Task: estimate the r²SCAN result for Zr3Fe3NiGe2 [P-62m].
Answer: spontaneous magnetization 0.59 T and spin polarization at the Fermi level -11 %